Computed values

tetragonal Pt<sub>2</sub>Cu (I4/mmm); MACE-MPA-0 (machine-learned potential); ΔH<sub>f</sub> -0.1 eV atom⁻¹
B1 magnesium selenide; PET-OMAD-S+D3(BJ) (machine-learned potential); ΔH<sub>f</sub> -1.3 eV atom⁻¹; vs lab value: formation enthalpy = -272 kJ/mol (NaCl type (B1), 298 K)
trigonal Mo<sub>2</sub>S<sub>2</sub>SeTe (P3m1); PBE+D3(BJ); ΔH<sub>f</sub> -0.7 eV atom⁻¹
Cu6S5Te (P3m1); revPBE; ΔH<sub>f</sub> 0.0 eV atom⁻¹
rhombohedral CoNiSi<sub>2</sub>As<sub>2</sub> (R3m); PBE; ΔH<sub>f</sub> -0.2 eV atom⁻¹
2H-WSSe; PBE+D3(BJ); ΔH<sub>f</sub> -0.8 eV atom⁻¹
InGaSeTe (P3m1); PET-OMAD-S+D3(BJ) (machine-learned potential); ΔH<sub>f</sub> -0.3 eV atom⁻¹
orthorhombic Pb<sub>4</sub>S<sub>2</sub>SeTe (Pmmm); r2SCAN; ΔH<sub>f</sub> -0.6 eV atom⁻¹
rhombohedral Ti<sub>2</sub>Mo<sub>4</sub>Co<sub>7</sub> (R3m); MACE-MPA-0 (machine-learned potential); ΔH<sub>f</sub> -0.1 eV atom⁻¹
Ba2ScNbO6 (Pmm2); r2SCAN (remark: doubtful: it includes the strain energy of another functional's geometry); ΔH<sub>f</sub> -3.3 eV atom⁻¹
LuNiB4 (Pbam); PBE; ΔH<sub>f</sub> -0.6 eV atom⁻¹
trigonal GeSi<sub>7</sub>C<sub>7</sub>Sn (P3m1); MACE-MPA-0 (machine-learned potential); ΔH<sub>f</sub> 0.1 eV atom⁻¹
monoclinic SnGe<sub>3</sub>Se<sub>4</sub> (Pm); LDA (remark: doubtful: it includes the strain energy of another functional's geometry); ΔH<sub>f</sub> -0.2 eV atom⁻¹
monoclinic Cd<sub>3</sub>Te<sub>3</sub>O<sub>10</sub> (P2<sub>1</sub>); PBEsol; ΔH<sub>f</sub> -1.1 eV atom⁻¹
trigonal NiZnGe<sub>2</sub> (P-3m1); PET-OMat-S (machine-learned potential); ΔH<sub>f</sub> -0.1 eV atom⁻¹
Cu3Au-type MnNi<sub>3</sub>; vdW-DF-cx (remark: doubtful: it includes the strain energy of another functional's geometry); ΔH<sub>f</sub> -0.1 eV atom⁻¹
orthorhombic ZrNiH<sub>2</sub> (Cmmm); PBEsol; ΔH<sub>f</sub> -0.4 eV atom⁻¹
monoclinic PtWSe<sub>4</sub> (P2/m); r²SCAN+rVV10 (remark: doubtful: it includes the strain energy of another functional's geometry); ΔH<sub>f</sub> -0.2 eV atom⁻¹
trigonal CdZnSe<sub>2</sub> (P3m1); r2SCAN; ΔH<sub>f</sub> -0.8 eV atom⁻¹
IrCuAl4 (P4/mmm); WC (remark: doubtful: it includes the strain energy of another functional's geometry); ΔH<sub>f</sub> -0.3 eV atom⁻¹
tetragonal Zr<sub>2</sub>AgCuSi<sub>4</sub> (P-4m2); LDA; ΔH<sub>f</sub> -0.5 eV atom⁻¹
W2HfSnTe8 (tungsten hafnium tin telluride) (No. 12); PBEsol; ΔH<sub>f</sub> -0.1 eV atom⁻¹
2H-carborundum, B4-type starting model; LDA (remark: doubtful: it includes the strain energy of another functional's geometry); ΔH<sub>f</sub> -0.3 eV atom⁻¹; vs lab value: SiC (3C, F-43m): formation enthalpy = -0.325 eV/atom (298 K)
monoclinic HfSi<sub>5</sub>Ge<sub>6</sub> (Cm); PBEsol; ΔH<sub>f</sub> 0.1 eV atom⁻¹